Calculated properties

- C10H6S2 in P-1: rVV10 mean electron mass 1.45 m_e
- monoclinic HfAg2Ba2Se4S in Cm: TASK mean electron mass 0.50 m_e
- MgY2HfO6 in R3: PBEsol mean electron mass 0.54 m_e
- orthorhombic Ga2InSc3N6 in Amm2: r2SCAN-L (remark: doubtful) mean electron mass 0.38 m_e